Calculated properties

HSE06 ΔSCF gives an O atom (bonded to 2 Al at 1.85 to 1.93 Å and 2 Ga at 2.09 to 2.23 Å; 2.7 Å from the defect's centre; 1.2 Å into the amorphous Al2O3 from the interface) at interstitial H (charge +1; 0.1 Å into the amorphous Al2O3 from the interface) in a stack of amorphous Al2O3 film on a β-Ga2O3(-201) substrate (remark: atoms' shifts narrowly missed their lab check; one small model of the interface; the glass has partly ordered) a core-level O 1s binding-energy shift (relative to the same atom without the defect) of 0.69 eV.

r2SCAN+rVV10 gives wurtzite GaN with Mg on 16.7% of the cation sites and Ti on 16.7% of the cation sites ((0001) film at +2% biaxial strain, one quasi-random Ga32Mg8Ti8N48 cell, single domain) (remark: not checked against measurements) a piezoelectric constant e33 of 1.64 C/m², a piezoelectric constant e31 of -0.27 C/m², a piezoelectric constant e15 of -0.13 C/m² and a piezoelectric constant e31,f of a clamped film of -0.97 C/m².

r2SCAN molecular dynamics predicts that the recoil ejection of HfS from the surface of reconstructed m-HfO2(001) with S_O substitutions at 2.8 nm⁻², introduced after reconstruction of the bare surface (kick along the outward normal to the group HfS as a whole with ligands that it shared with its neighbours, which has 4 Hf-O, 1 Hf-S and 1 S-Hf bonds to the surface and whose Hf lies 1.16 Å below the highest atom, 1.06 nm² cell at 0 K, one trajectory after a recoil of 18.43 eV) has an angle of its flight from the normal (as the HfOS comes clear) of 41 degrees, a kinetic energy of its lateral motion (as the HfOS comes clear) of 1.05 eV, a kinetic energy of its rotation and vibration (as the HfOS comes clear) of 0.32 eV, a kinetic energy of the slab (as the HfOS comes clear) of 2.88 eV and a largest displacement in the slab (as the HfOS comes clear) of 0.96 Å.

LAK on r2SCAN geometries gives an O atom (bonded to 2 Ga and 1 Zn; 2.42 Å from the defect) at interstitial H (charge -1; as H on metal; nearest metals Zn at 1.6 Å, Ga at 2.1 Å, Ga at 2.4 Å, Zn at 3.0 Å and Zn at 3.1 Å) in amorphous Ga-Zn mixed oxide with a molar Ga-to-Zn ratio of 1:1 (remark: such values missed their lab check; a learned potential made the glass; usually not the lowest form at this charge) a quadrupole coupling C_Q of ¹⁷O of -4.21 MHz.

rev-vdW-DF2 predicts that an ordered monolayer of the sulfonic acid C12H26O3S (R-SO3H → RSO3* + ½ H2, R = dodecyl) on pristine (111) facet of Ni (3.85 molecules per nm², 1 per cell) has a number of gauche bonds in the tails of 0 per cell, a mean number of bonds to the surface of 2 per molecule and a mean bond length from the molecule's O to the surface's Ni of 1.96 Å.

HSE06 predicts that a substitutional W atom in cubic diamond (carbon) (charge 0, spin 1, about Td symmetry, nucleus: C with 4 C at 1.50 to 1.56 Å, 2.59 Å from the atom with the most spin, mean of 12 alike) has an isotropic ¹³C hyperfine coupling a of 24.5 MHz, an axial ¹³C hyperfine coupling b (A∥ = a + 2b) of 1.65 MHz, a net spin on the atom (in its Voronoi cell) of 0.028 electrons, a net s spin on the atom (in its PAW sphere) of 0.007 electrons and a net p spin on the atom (in its PAW sphere) of 0.013 electrons.

r2SCAN molecular dynamics gives the recoil ejection of H from the surface of initially clean Cu(111) surface with H at a coverage of 1.5 × 10¹⁴ cm⁻² (kick along the outward normal to the H atom, which has 3 H-Cu bonds to the surface and is outermost, 0.66 nm² cell at 0 K, one trajectory after a recoil of 2.719 eV) a force pulling the H back (at 2.43 fs) of 1.66 eV/Å, a force pulling the H back (at 5.37 fs) of 1.85 eV/Å, a force pulling the H back (at 9.68 fs) of 0.83 eV/Å and a force pulling the H back (at 15.17 fs) of 0.35 eV/Å.

TASK gives O_i in the interfacial region of Al2O3 on Ge(001) (0.1 Å into the amorphous Al2O3 from interface 2, the lower (001) face of Ge against Al2O3, bonded to 1 Al + 2 Ge at charge 0, bonded to 2 Ge at charge -2) (remark: one site in one model; shallow levels aren't counted; the defect moves or rebonds away from this site) a stable charge across the gap of Ge of 0.00 e.

r2SCAN with half a core hole gives an O atom (neighbours Ga at 1.84 Å (which has 3 O), Zn at 1.86 Å (3 O), Zn at 1.93 Å (4 O); 2.34 Å from the defect) at an O vacancy (charge 0; the missing O was bonded to 2 Ga and 1 Zn; nearest metals Ga at 1.5 Å, Ga at 1.6 Å, Zn at 2.4 Å, Zn at 3.1 Å and Ga at 3.2 Å) in amorphous Ga-Zn mixed oxide with a molar Ga-to-Zn ratio of 2:1 (1 eV broadening, energy scale calibrated to ZnO's measured peak) (remark: such values missed their lab check; a learned potential made the glass) an onset of the O K-edge absorption (where the cross-section reaches 0.25 Mb) of 531.69 eV, a centroid of the O K-edge absorption (over 528 to 548 eV) of 539.08 eV, a peak energy of the O K-edge absorption (1st of 2 peaks) of 536.8 eV and a peak energy of the O K-edge absorption (2nd of 2 peaks) of 541.1 eV.

LC-ωPBE-D3(BJ)/SMD//B3LYP-D4 gives the aqueous cleavage of the Ga-As bond of GaCl2(H2O)-AsH2 (a cluster model of GaAs) by HCl (3 further explicit waters, etchant at 1 mol/L, its parts already together, a path on which the metal first binds the new group) (remark: this method missed its lab check; includes the metal's uptake of water; the metal may hold too few waters) a Gibbs energy of the second intermediate relative to the separated reactants (with the bond whole and a new group other than water on the metal, 25 °C) of -11.9 kJ/mol.

r2SCAN on HSE06 geometries predicts that Ca substituting for Ga complexed with Hf substituting for Ga in beta-gallium sesquioxide (charge +1, spin 1/2, on the Ga site with 6 O at a mean 2.00 Å and the Ga site with 6 O at a mean 2.00 Å, about C1 symmetry, nucleus: Ga with 4 O at 1.80 to 1.91 Å, 1.91 Å from the atom with the most spin) has a quadrupole coupling eQVzz/h of ⁶⁹Ga of 32.7 MHz and a net spin on the atom (in its Voronoi cell) of -0.006 electrons.

HSE06 on r2SCAN geometries gives Si (Fd-3m) substitutionally doped with 1.5×10²¹ cm⁻³ Ti (3.12 at.%) (periodic array of neutral dopants, at the undoped r2SCAN lattice, no spin-orbit coupling) (remark: not checked against measurements) a dopant scattering potential for electrons (rms matrix element times cell volume, between states 1.15 Å⁻¹ apart and 0.13 eV from the band edge) of 72 eV Å³.

r2SCAN predicts that a Zn atom (bonded to 4 O; 3.73 Å from the defect) at an O vacancy (charge 0; the missing O was bonded to 1 In and 2 Zn; nearest metals Zn at 1.4 Å, Zn at 1.7 Å, In at 1.9 Å, Zn at 3.4 Å and Zn at 3.5 Å) in amorphous In-Zn oxide (In:Zn = 1:1) (remark: such values missed their lab check; a learned potential made the glass) has a quadrupole coupling C_Q of ⁶⁷Zn of 22.9 MHz and a field-gradient asymmetry η of 0.64.

binary-encounter-Bethe (BEB) theory on Hartree-Fock orbitals with an ωB97M-V threshold gives gaseous CBr2I2 (name: dibromodiiodomethane) (remark: this method missed its lab check) a peak total electron-impact ionization cross section of 19.4 Å².

HISS + transition-state theory with r2SCAN prefactors gives H_i in a-Sn-Zn-O (Sn:Zn = 1:1) (155-atom sample no. 4) (remark: a learned potential made the glass; the activation energy is too high, to judge by measurements on In-Ga-Zn oxides) an activation energy of the defect's diffusivity (charge +1, 100 to 400 °C) of 1.37 eV and a log10 of the diffusivity's Arrhenius prefactor in cm²/s (charge +1, 100 to 400 °C) of -1.3.

r2SCAN+rVV10 gives the Au interstitial in ZnTe (zinc telluride) (remark: this charge state isn't settled) a Bader charge of the Au atom (defect charge +1) of -0.30 e and a Bader charge of the Au atom (defect charge -1) of -0.71 e.